Calculated properties

We ran r²SCAN on a (100) slab of Ca4Sb2N (≈10-Å-thick layer with the outermost Ca substituted by Zn, indices in the ordered crystal's lattice basis) and found that its electron work function is 3.03 eV.